First-principles data

Crystal  Case  Functional  Static-limit frequency of the softest q = 0 optical phonon at 300 K from SCPH with a machine-learned force field [1/cm]
Heusler Cu2InTb  temperature: 300  PET-OMat, anharmonic (SCPH), static frequency at 300 K, on a structure that the potential relaxed and DFT didn't  100